Computed values

We ran B2GP-PLYP-D3(BJ)//ωB97X-D3(BJ) on the gas-phase electron-impact dissociative ionization TaF4(OH) + e⁻ → F⁺ + TaF3(OH) + 2e⁻ (remark: not checked against measurements) and found that its thermochemical threshold at 0 K is 23.42 eV.
When fragmentation of a free RuI molecule into atomic ruthenium and the I⁻ anion upon electron capture is calculated with PBE0-D3(BJ)//ωB97X-D3(BJ) (remark: not checked against measurements; an atom's spin-orbit lowering may be too small), the thermochemical threshold at 0 K is -0.39 eV.
We ran PBE0-D3(BJ)//ωB97X-D3(BJ) on the gas-phase dissociative electron attachment e⁻ + TiCl(OMe) → Ti(OMe) + Cl⁻ (remark: not checked against measurements; a ground state's spin is unsure) and found that its thermochemical threshold at 0 K is 1.69 eV.
When the RuO(OH)⁺ + O + 2e⁻ channel in electron ionization of gaseous RuO2(OH) is calculated with r²SCAN-D4//ωB97X-D3(BJ) (remark: not checked against measurements), the thermochemical threshold at 0 K is 13.84 eV.
When the gas-phase dissociative ionization e⁻ + ZnMeF → ZnMe + F⁺ + 2 e⁻ is calculated with PBE0-D3(BJ)//ωB97X-D3(BJ) (remark: not checked against measurements), the thermochemical threshold at 0 K is 22.79 eV.
When dissociative electron attachment to gas-phase SO2H2 yielding HSO2⁻ + H is calculated with ωB97M-V//ωB97X-D3(BJ) (remark: not checked against measurements), the thermochemical threshold at 0 K is 0.36 eV.
When the gas-phase dissociative electron attachment e⁻ + GeH(OMe)3 → GeH(OMe)2 + OCH3⁻ is calculated with r²SCAN-D4//ωB97X-D3(BJ) (remark: not checked against measurements), the thermochemical threshold at 0 K is 2.18 eV.
When the CHI⁺ + I + 2e⁻ channel in electron ionization of gaseous CHI2 is calculated with CCSD(T)//ωB97X-D3(BJ) (remark: not checked against measurements), the thermochemical threshold at 0 K is 10.94 eV.